Simulation summary

[DFT-r2SCAN] LaGaOS₂ (Pca2₁, #29): largest linear electro-optic coefficient = 1.18 pm/V, max. electro-optic FOM (n³r) = 14.9 pm/V, highest n³r normalized by the relative permittivity in the field direction = 1.12 pm/V
[r²SCAN and r²SCAN+rVV10] SnO (Pmn2₁, #31): largest linear electro-optic coefficient = 2.53 pm/V, max. electro-optic FOM (n³r) = 36.0 pm/V, highest n³r normalized by the relative permittivity in the field direction = 3.36 pm/V
[r²SCAN and r²SCAN+rVV10] rhombohedral CsGeBr₃: largest linear electro-optic coefficient = 47.0 pm/V, max. electro-optic FOM (n³r) = 536 pm/V, highest n³r normalized by the relative permittivity in the field direction = 37.9 pm/V
[DFT-r2SCAN] BaGa₁₂O₁₉ (P6₃mc, #186): largest linear electro-optic coefficient = 1.79 pm/V, max. electro-optic FOM (n³r) = 13.7 pm/V, highest n³r normalized by the relative permittivity in the field direction = 0.89 pm/V